When arsenic on the silicon site (As_{Si}) (next to 1 Ge and 3 Si) in GeSi2 (space group P-3m1, no. 164) (-1.2% biaxial strain in the (0001) plane (cubic {111}), 1 in 36 substituted) is calculated with r²SCAN+rVV10, the substitution energy E_sub is 0.5 eV.
We ran PET-OMat-S (machine-learned potential) on cadmium on the aluminum site (Cd_{Al}) (6-fold site) in InGaAl2O6 (space group Cm, no. 8) (1 in every 6 substituted) and found that its substitution energy E_sub is 5.9 eV.
We ran PET-OMat-S+D3(BJ) (machine-learned potential) on antimony on the molybdenum site (Sb_{Mo}) (site 1 of 3) in WMo3S5Se3 (space group Cm, no. 8) (1 in every 6 substituted) and found that its substitution energy E_sub is 5.0 eV.
We ran DFT (LDA) on bismuth on the tantalum site (Bi_{Ta}) in TaMoS2Se2 (space group P-6m2, no. 187) (1 in every 4 substituted) (remark: doubtful: it includes the strain energy of another functional's geometry) and found that its substitution energy E_sub is 4.9 eV.
We ran rev-vdW-DF2 on In substituting for Sn in SnPtSe4 (space group P2/m) (1 in 4) and found that its substitution energy E_sub is 0.1 eV.
We ran r²SCAN+SOC on silver on the copper site (Ag_{Cu}) in CuZnS2 (space group P3m1, no. 156) (+2% biaxial strain in the (0001) plane, 1/9 doping) (remark: doubtful: it includes the strain energy of another functional's geometry) and found that its substitution energy E_sub is 0.6 eV.
We ran LAK on indium on the silicon site (In_{Si}) in zinc-blende SiC (1 in every 16 substituted) (remark: doubtful: it includes the strain energy of another functional's geometry) and found that its substitution energy E_sub is 4.5 eV.
We ran PET-OMat-S+D3(BJ) (machine-learned potential) on hafnium on the zirconium site (Hf_{Zr}) in t-ZrO2 (1 in every 8 substituted) and found that its substitution energy E_sub is -0.3 eV.
We ran DFT-r2SCAN on tin on the indium site (Sn_{In}) in Y2Sc2InN5 (space group R3m, no. 160) (1 in every 4 substituted) (remark: doubtful) and found that its substitution energy E_sub is 0.5 eV.
We ran PET-OMat-S (machine-learned potential) on germanium on the arsenic site (Ge_{As}) in RuSbAs (space group Pmn2_1, no. 31) (-1% biaxial strain in the (010) plane (indexed on the ordered cell), 1 in 8) and found that its substitution energy E_sub is 0.6 eV.
We ran MACE-MPA-0 (machine-learned potential) on gold on the cobalt site (Au_{Co}) in CoAl6 (space group I4/mmm, no. 139) (1 in every 5 substituted) and found that its substitution energy E_sub is 0.9 eV.
When bismuth on the germanium site (Bi_{Ge}) (site 2 of 3) in Ge3Si5 (space group R3m, no. 160) (1 in every 12 substituted) is calculated with DFT-PBEsol, the substitution energy E_sub is 1.5 eV.
We ran DFT (LDA) on Cu substituting for Ag in L12 AgAu3 (space group Pm-3m) (1 in 8) (remark: doubtful: it includes the strain energy of another functional's geometry) and found that its substitution energy E_sub is 0.2 eV.
When O substituting for N (next to 3 Nb and 3 Ta) in Ta2NbN3 (space group P-6m2) (1 in 12) is calculated with MACE-MPA-0 (machine-learned potential), the substitution energy E_sub is -0.4 eV.
We ran DFT-PBE on Al substituting for Si (next to 1 Ge and 3 Si) in SiGe (space group R3m) (under +0.5% of biaxial strain in the (0001) plane ({111} on the underlying cubic axes), 1 in 16) (remark: doubtful: it includes the strain energy of another functional's geometry) and found that its substitution energy E_sub is 0.5 eV.
We ran PET-MAD-S 1.6 (machine-learned potential) on Si substituting for As in lautite (CuAsS) (space group Pnma) (1 in 8) and found that its substitution energy E_sub is -0.2 eV.
We ran DFT-PBE on bismuth on the tantalum site (Bi_{Ta}) in W2CTa (space group R-3m, no. 166) (1 in every 7 substituted) (remark: doubtful: it includes the strain energy of another functional's geometry) and found that its substitution energy E_sub is 2.3 eV.
We ran DFT-PBE on Ga substituting for Ge (site 1 of 2) in HfSnGe2O8 (space group I-4) (1 in 8) and found that its substitution energy E_sub is 1.5 eV.
When phosphorus on the oxygen site (P_{O}) (4-fold site) in HInO2 (space group Pmn2_1, no. 31) (1 in every 16 substituted) is calculated with PW91 (remark: doubtful: it includes the strain energy of another functional's geometry), the substitution energy E_sub is 5.6 eV.
When bismuth on the germanium site (Bi_{Ge}) in GeSi4C (space group P3m1, no. 156) (1 in every 4 substituted) is calculated with DFT (LDA) (remark: doubtful: it includes the strain energy of another functional's geometry), the substitution energy E_sub is 2.4 eV.
We ran DFT-PBE on gallium on the tin site (Ga_{Sn}) in SnSi2O6 (space group C2, no. 5) (1 in every 4 substituted) and found that its substitution energy E_sub is 1.1 eV.
When Pb substituting for Sn in Au2AgSn (space group P-6m2) (1 in 8) is calculated with PET-OMAD-S (machine-learned potential), the substitution energy E_sub is 0.3 eV.
When palladium on the silver site (Pd_{Ag}) in γ-CuTi-type ZrAg (1 in every 16 substituted) is calculated with DFT-PBEsol, the substitution energy E_sub is -1.0 eV.
When bromine on the selenium site (Br_{Se}) (next to 3 W) in WMoSe2Te2 (space group P3m1, no. 156) (1 in every 8 substituted) is calculated with PET-OMAD-S+D3(BJ) (machine-learned potential), the substitution energy E_sub is 0.7 eV.
We ran DFT-PBEsol on cadmium on the gallium site (Cd_{Ga}) (site 4 of 4) in Ga4Al4P3As5 (space group Pm, no. 6) (1 in every 8 substituted) and found that its substitution energy E_sub is 1.2 eV.
When silicon on the tin site (Si_{Sn}) in SnGeO4 (space group Pmn2_1, no. 31) (1 in every 4 substituted) is calculated with DFT (LDA) (remark: doubtful: it includes the strain energy of another functional's geometry), the substitution energy E_sub is -3.3 eV.
When tungsten on the tantalum site (W_{Ta}) in TaNbP2 (space group Imm2, no. 44) (1 in every 9 substituted) is calculated with DFT-PBE (remark: doubtful: it includes the strain energy of another functional's geometry), the substitution energy E_sub is 1.0 eV.
We ran PET-OMat-S+D3(BJ) (machine-learned potential) on chlorine on the sulfur site (Cl_{S}) in Sn2SSe3 (space group P2/m, no. 10) (1 in every 4 substituted) and found that its substitution energy E_sub is -0.8 eV.
We ran MACE-MPA-0 (machine-learned potential) on titanium on the indium site (Ti_{In}) (site 2 of 2) in In3GaP4 (space group Amm2, no. 38) (1 in every 12 substituted) and found that its substitution energy E_sub is -0.2 eV.
When fluorine on the oxygen site (F_{O}) (next to 1 Hf and 2 W) in HfW2TiO8 (space group Cmmm, no. 65) (1 in every 16 substituted) is calculated with DFT-r2SCAN, the substitution energy E_sub is -0.3 eV.
When Cl substituting for S in CdZn3SeSTe2 (space group Cm) (1 in 4) is calculated with DFT (LDA) (remark: doubtful: it includes the strain energy of another functional's geometry), the substitution energy E_sub is 1.1 eV.
When tin on the gallium site (Sn_{Ga}) in Al2Ga2SiO8 (space group C2/m, no. 12) (1 in every 4 substituted) is calculated with PET-MAD-S 1.6 (machine-learned potential), the substitution energy E_sub is 3.5 eV.